compound	space group	theory	result
Au2SnZr	I4/mmm	r2SCAN	optical dielectric constant (real part, 633 nm) 0.67; imaginary relative permittivity (2nk) at 633 nm 28
Pr5CuBi3	P63/mcm	r2SCAN+rVV10	N_5d(EF) of Pr in states/(eV·Pr atom) 1.22; N_3d(EF) of Cu in states/(eV·Cu atom) 0.077; N_6s(EF) of Bi in states/(eV·Bi atom) 0.010; N_6p(EF) of Bi in states/(eV·Bi atom) 0.089
Hf4N5Sc	R-3m	r2SCAN	average Bader volume per Sc atom 8.9 Å³; average Bader volume per Hf atom 11.0 Å³; average Bader volume per N atom 12.5 Å³
CrO4Ta	Cmmm	r2SCAN+U	Cr spin moment magnitude (with SOC) 2.45 μB